Calculated properties

Calculations on Ba2 H6 O6 Pd1 (No. 14) with r2SCAN yield a mean electron mass of 6.40 m_e. With r2SCAN+rVV10, we obtain for Se1 Te3 W2 (No. 187) a mean electron mass of 0.46 m_e.